compound	system	functional	remark	result
aqueous equilibrium [ReO3(OH)(H2O)] + Cl⁻ + H⁺ ⇌ [ReO3Cl(H2O)2]	-	ωB97M-V/C-PCM//B3LYP-D4 with no outer waters and a literature proton hydration energy	not checked against measurements, and ωB97M-V/SMD's mean absolute error on binding constants is 8.1 log units	log K at 25 °C -3.4
amorphous InGaZnO4 (cooled at 270 K/ps)	Ga atom (bonded to 4 O; 2.62 Å from the defect) at interstitial H (charge +1; as a hydroxyl; nearest metals Ga at 2.4 Å, Ga at 2.6 Å, In at 2.7 Å, In at 2.8 Å and Ga at 2.9 Å)	r2SCAN	such values missed their lab check; a learned potential made the glass	⁷¹Ga NMR quadrupolar coupling parameter C_Q 21.5 MHz; η$_Q$ 0.75
MoI$_3$ on Mo(110)	-	optB88-vdW//rev-vdW-DF2	the same calculation in rev-vdW-DF2 missed its lab check on binding energies; a bond is so stretched that an adsorbate may be little more than its pieces; some starts fell apart, so it may be short-lived	harmonic Gibbs free energy of adsorption at 10 Pa and 200 °C -5.45 eV; harmonic Gibbs free energy of adsorption at 10 Pa and 300 °C -5.15 eV; harmonic Gibbs free energy of adsorption at 10 Pa and 400 °C -4.86 eV
RuCp2 adsorbed on hydroxylated monoclinic ZrO2(-111), with 4.5 bridging OH per nm²	undissociated, 0.75 molecules/nm²	RPA@PBEsol//r²SCAN+rVV10	not checked against measurements	binding energy to the surface (negative if bound) -0.64 eV